{"formula": "free pair of neutral iron and krypton atoms", "case": "pair potential normalized to the Coulomb repulsion of the bare nuclei, lowest electronic state obtained", "xc": "scalar-relativistic r2SCAN", "remark": "not checked against measurements", "screening function (0.25 Å apart)": 0.179, "screening function (0.3 Å apart)": 0.142, "screening function (0.35 Å apart)": 0.111, "screening function (0.4 Å apart)": 0.0867, "screening function (0.45 Å apart)": 0.0693, "screening function (0.5 Å apart)": 0.0565}
{"formula": "beta-Si3N4", "case": "Si_N–H_i complex, charge +1, spin 1/2, on the N site with 3 Si at a mean 1.74 Å, about Cs symmetry, nucleus: Si with 1 H at 1.47 Å and 3 Si at 2.19 to 2.36 Å, part of the defect and with the most spin", "xc": "r2SCAN on HSE06 geometries", "remark": "this charge is never the stable one; the isotropic part lacks core polarization", "isotropic ²⁹Si hyperfine coupling a [MHz]": -286, "axial ²⁹Si hyperfine coupling b (A∥ = a + 2b) [MHz]": -56.7}
{"formula": "gaseous Sn(CH2Ph)Cl3", "case": "name: (benzyl)trichlorotin", "xc": "ωB97M-V//ωB97X-D3(BJ)", "Cl 3p share of the extra electron's orbital in the relaxed anion [%]": 36, "Sn 5s share of the extra electron's orbital in the relaxed anion [%]": 27, "Sn 5p share of the extra electron's orbital in the relaxed anion [%]": 23, "C 2p share of the extra electron's orbital in the relaxed anion [%]": 8, "root-mean-square radius of the extra electron's orbital in the relaxed anion [Å]": 2.3}
{"formula": "gas-phase dissociative electron attachment e⁻ + SiHMeCl2 → SiMeCl2 + H⁻", "xc": "r2SCAN-D4//ωB97X-D3(BJ)", "remark": "not checked against measurements", "thermochemical threshold energy at 0 K [eV]": 3.03}
{"formula": "amorphous oxide with a metal composition of In:Ga:Zn = 1:1:2", "case": "18 non-hydroxyl O atoms (those within 4 Å of the defect) at an O vacancy holding two H (charge +2; as one H on metal and a hydroxyl; the missing O was bonded to 3 In and 1 Zn; nearest metals Zn at 1.9 Å, In at 2.0 Å, In at 2.3 Å, In at 2.9 Å and Zn at 3.7 Å)", "xc": "r2SCAN meta-GGA", "remark": "not checked against measurements; a learned potential made the glass; without the cell's charged background, about 0.2 eV higher per unit of positive charge", "mean initial-state O 1s binding-energy shift (relative to the same atoms without the defect) [eV]": 0.19}
{"formula": "bare Co(0001)", "case": "surface Co atom (bonded to H and 9 Co, and to C of the adsorbate; 0.1 Å above the adsorbate-free surface's top heavy atom) beside reacted RuCp2 (split into C10H9Ru (on Co) and H (on Co)), coverage 1.19 per nm²", "xc": "r2SCAN ΔSCF on r2SCAN+rVV10 geometries", "remark": "its lab check passed, but had no case like this; other products may be lower; about the mean of a spin-split line", "core-level Co 2p3/2 binding-energy shift (relative to the substrate's own line) [eV]": -0.12, "initial-state part of the Co 2p3/2 shift (relative to the substrate's own line) [eV]": -0.10, "final-state (screening) part of the Co 2p3/2 shift (relative to the substrate's own line) [eV]": -0.02}
{"formula": "gas-phase reaction Te(tBu)2 + NH3 → Te(tBu)(NH2) + isobutane", "xc": "PBE0-D3(BJ)", "remark": "not checked against measurements; the barrier from the reactants' complex may be much higher", "activation enthalpy at 298 K (one step, from separated reactants) [kJ/mol]": 219.7, "activation entropy at 298 K and 1 bar (one step, from separated reactants) [J/(mol K)]": -142}
{"formula": "wurtzite AlN", "sg": "P63mc", "case": "As on N's site, neutral", "xc": "r2SCAN + T-matrix", "remark": "not checked against measurements", "resonant phonon-scattering frequency [THz]": 4.0}
{"formula": "bare Ru(0001)", "case": "HfCl4 adsorbed on a full inhibitor layer of trichloro(propyl)silane (bound by Si(nPr)Cl3 → SiC3H7Cl* + 2 Cl*; 1.3 per nm²), less one molecule per cell,, 1.57 nm² cell", "xc": "r2SCAN+rVV10", "shortest distance from the molecule's Cl to the surface's Ru [Å]": 2.47, "shortest distance from the molecule's Hf to the surface's Ru [Å]": 2.52, "height of the precursor's Hf above the undisturbed layer's top heavy atom [Å]": -1.2, "net Bader charge of the adsorbed molecule [e]": -0.35}
{"formula": "yttrium-doped ZrO2, antipolar orthorhombic phase (Pbca), 6.25% of cation sites doped, 1.56% of oxygen sites vacant as compensation", "case": "epitaxially strained to the (111) plane of the polar phase at +2% biaxial strain, in its own lowest-energy orientation, single Zr30Y2O63 SQS", "xc": "r2SCAN+rVV10", "mean Bader charge of Y [e]": 2.25, "mean Bader charge of Zr [e]": 2.69, "mean Bader charge of O [e]": -1.35}
{"formula": "zinc-blende GaP", "sg": "F-43m", "case": "V_P, q = 0, S = 1/2, approximate Cs symmetry", "xc": "PBEsol on HSE06 geometries", "remark": "this charge is never the stable one", "net spin on all the Ga atoms [electrons]": 0.61, "net spin on all the P atoms [electrons]": 0.39}
{"formula": "P21/c Hf0.5Zr0.5O2 with 6.25% of the cations replaced by B, charge-balanced by O vacancies at 1.56% site concentration", "case": "relaxed lattice parameters and positions (zero stress), one Hf15Zr15B2O63 SQS, no configurational averaging", "xc": "HSE06 on r2SCAN+rVV10 geometries", "remark": "not checked against measurements", "highest filled level relative to the polar Pca21 phase's (aligned at the anions) [eV]": 0.05, "lowest empty level relative to the polar Pca21 phase's (aligned at the anions) [eV]": 0.09}
{"formula": "bare Mo(110) surface", "case": "C atom (bonded to H and 2 C, and to Mo of the surface; C-C 1.43 to 1.45 Å, C-surface Mo 2.20 Å; one of 2 alike) of intact adsorbed pyridine, surface coverage 0.89 nm⁻²", "xc": "r2SCAN ΔSCF on r2SCAN+rVV10 geometries", "remark": "not checked against measurements", "core-level C 1s binding-energy shift (relative to C bonded to H and 2 C in gaseous pyridine, 1.39 and 1.39 Å from its heavy neighbours, after adding the adsorbate-free surface's work function) [eV]": -2.09, "initial-state part of the C 1s shift (relative to C bonded to H and 2 C in gaseous pyridine, 1.39 and 1.39 Å from its heavy neighbours, after adding the adsorbate-free surface's work function) [eV]": 0.90, "final-state (screening) part of the C 1s shift (relative to C bonded to H and 2 C in gaseous pyridine, 1.39 and 1.39 Å from its heavy neighbours, after adding the adsorbate-free surface's work function) [eV]": -2.99}
{"formula": "HfO2 in the tetragonal P42/nmc phase", "case": "coherent with the (111) plane of the polar phase at -3% biaxial strain, in its own most stable orientation", "xc": "r2SCAN+rVV10", "remark": "this method missed its lab check; the tetragonal cell is distorted, and is tetragonal only on average", "energy relative to the polar Pca21 film [meV per formula unit]": -7.5}
{"formula": "am-Ga2O3", "case": "Ga atom (bonded to 4 O; 3.99 Å from the defect) at interstitial H (charge +1; as a hydroxyl; nearest metals Ga at 2.3 Å, Ga at 2.3 Å, Ga at 2.8 Å, Ga at 2.8 Å and Ga at 3.2 Å)", "xc": "r2SCAN meta-GGA", "remark": "such values missed their lab check; a learned potential made the glass", "quadrupole coupling C_Q of ⁷¹Ga [MHz]": 15.5, "field-gradient asymmetry η": 0.31}
{"formula": "α-GeTe", "sg": "R3m", "case": "interstitial Cl", "xc": "DD-RSH-CAM", "remark": "a lower state may be missing; this method missed its lab check", "highest stable charge [e]": 0.00}
{"formula": "amorphous oxide with a metal composition of In:Ga:Zn = 1:2:1", "case": "In atom (bonded to 6 O; 3.59 Å from the defect) at interstitial H (charge -1; as H on metal; nearest metals Zn at 1.7 Å, Ga at 1.9 Å, Zn at 2.6 Å, Ga at 2.9 Å and In at 3.0 Å)", "xc": "LAK on r2SCAN geometries", "remark": "such values missed their lab check, which had only other elements; a learned potential made the glass; usually not the lowest form at this charge; includes a lasting rearrangement of the glass; the sign means little, as η is near 1", "quadrupole coupling C_Q of ¹¹⁵In [MHz]": -109}
{"formula": "anatase modification of TiO2", "case": "(001) film strained 50% of the way to the lattice of LaNiO3, space group I41/amd, the ideal anatase cell's axes a ≤ b", "xc": "PBEsol on r2SCAN+rVV10 geometries", "remark": "this method missed its lab check", "optical permittivity along a": 6.88, "optical permittivity along b": 6.88, "optical permittivity along c": 6.32}
{"formula": "gas-phase dissociative ionization e⁻ + Hf(CH2SiMe3)Cl3 → HfCl3 + CH2SiMe3⁺ (rearranged) + 2 e⁻", "xc": "PBE0-D3(BJ)//ωB97X-D3(BJ)", "remark": "not checked against measurements", "thermochemical threshold energy at 0 K [eV]": 9.89}
{"formula": "SiH adsorbed on Ni/Si-terminated NiSi(010) (axes b < a < c)", "xc": "rev-vdW-DF2", "remark": "this method missed its lab check", "formation energy (against SiH4(g) and H2(g)) [eV]": -0.85}
{"formula": "InF3 (01-12)", "case": "reaction In(hfac)2* + F* → In vacancy + InF(hfac)2(g) at a top In atom (originally bonded to 6 F), 1.17 nm^2 surface supercell", "xc": "ωB97M-V//r2SCAN+rVV10", "remark": "not checked against measurements; a state may be metastable; crowded by its periodic images", "desorption energy of the etch product [eV]": 3.58}
{"formula": "amorphous Al2O3 with 7.2 OH per nm²", "case": "reaction OctSH → C8H17S* + H* (by S-H scission; OctSH = 1-octanethiol), 2.22 nm² cell, gas at 10 Pa", "xc": "transition-state theory on optB88-vdW//r2SCAN+rVV10", "remark": "r2SCAN+rVV10 missed its lab check on sticking probabilities; one patch of a glass that a learned potential made; the product can fall back, so it assumes a further step that takes 1 s; the slab has a lower form; with estimated vibrations", "log10 of the net rate per site in s⁻¹, ignoring competing reactions (150 °C)": -7.5, "log10 of the net rate per site in s⁻¹, ignoring competing reactions (250 °C)": -8.2, "log10 of the net rate per site in s⁻¹, ignoring competing reactions (350 °C)": -9.5, "log10 of the net rate per site in s⁻¹, ignoring competing reactions (450 °C)": -10.4}
{"formula": "gas-phase reaction Hf(tBu)Cl3 → HfCl3 + tBu", "xc": "a collision-limit estimate on r2SCAN-D4//PBE0-D3(BJ)", "remark": "not checked against measurements", "log10 of an upper bound on the high-pressure rate constant in s⁻¹ (200 °C)": -8.3, "log10 of an upper bound on the high-pressure rate constant in s⁻¹ (300 °C)": -3.5, "log10 of an upper bound on the high-pressure rate constant in s⁻¹ (400 °C)": -0.1}
{"formula": "free pair of neutral bromine and krypton atoms", "case": "lowest electronic state found, relative to the separated-atom limit", "xc": "scalar-relativistic ωB97M-V", "remark": "not checked against measurements", "interaction energy (0.3 Å apart) [eV]": 8097.5, "interaction energy (0.35 Å apart) [eV]": 5474.1, "interaction energy (0.4 Å apart) [eV]": 3808.8, "interaction energy (0.45 Å apart) [eV]": 2721.1, "interaction energy (0.5 Å apart) [eV]": 2015.2, "interaction energy (0.6 Å apart) [eV]": 1124.0}
{"formula": "unimolecular gas-phase decomposition of Cu(OH) to Cu + OH", "xc": "PBE0-D3(BJ)//ωB97X-D3(BJ)", "remark": "not checked against measurements", "bond dissociation energy at 0 K [eV]": 2.92}
{"formula": "H interstitial in amorphous Ga-Zn-O (Ga:Zn = 1:2)", "case": "156-atom supercell, sample 2, EF at the CBM, referenced to ½H2", "xc": "HISS", "remark": "a learned potential made the glass; not checked against measurements", "formation energy at the most stable site (charge +1) [eV]": -0.77, "formation energy at the most stable site (charge -1, counting only the hydride at -1) [eV]": -0.01}
{"formula": "anatase TiO2", "case": "Ru_i", "xc": "HSE06 hybrid DFT", "remark": "a lower state may be missing; a further charge may be stable; the guest may have taken a host atom's site; this method missed its lab check", "highest stable charge [e]": 6}
{"formula": "gas-phase dissociation EtCpH → C7H9 (SMILES C[CH]C1=CC=CC1) + H", "case": "parent molecule: 1-ethylcyclopentadiene", "xc": "B2GP-PLYP-D3(BJ)//ωB97X-D3(BJ)", "remark": "not checked against measurements; spin-contaminated", "bond dissociation energy at 0 K [eV]": 3.34}
{"formula": "clean (111) facet of Cu2O", "case": "ordered monolayer of the thiol C6H6S (R-SH → RS* + H*, R = phenyl, H* on a surface anion), surface density 4.84 molecules per nm², 3 in each cell", "xc": "r2SCAN+rVV10 on rev-vdW-DF2 geometries", "remark": "not checked against measurements; a non-stoichiometric surface may be more stable; the molecules pull a cation off the surface, and may etch it", "reaction energy per molecule (from the uncoated surface and the gas, negative if favourable) [eV]": -2.07}
{"formula": "gaseous GaH3(NHMe2)⁻", "case": "doublet, in loosely held pieces, anion of: (dimethylamine)trihydridogallium", "xc": "ωB97X-D3(BJ)", "remark": "the ion is at best metastable", "shortest Ga-H distance [Å]": 1.621, "Ga-N distance [Å]": 3.753}
{"formula": "adsorbed Al(Me-amd)I2 on CoAl(110) with Al/Co termination", "case": "Me-amd: N,N'-dimethylacetamidinate", "xc": "optB88-vdW//rev-vdW-DF2", "remark": "the same calculation in rev-vdW-DF2 missed its lab check; an adsorbate has partly split", "adsorption energy (negative if bound) [eV]": -3.37, "formation energy (against Al(s), CH4(g), NH3(g), HI(g) and H2(g)) [eV]": -2.50}
{"formula": "gas-phase protolysis Rh(C2H4)2(acac) + HCOOH → Rh(C2H4)2(HCOO) + Hacac", "case": "Hacac: acetylacetone (enol), acac: acetylacetonate", "xc": "ωB97M-V//ωB97X-D3(BJ)", "Eckart tunneling factor at the highest transition state (100 °C)": 1, "Eckart tunneling factor at the highest transition state (200 °C)": 1, "Eckart tunneling factor at the highest transition state (300 °C)": 1, "Eckart tunneling factor at the highest transition state (400 °C)": 1}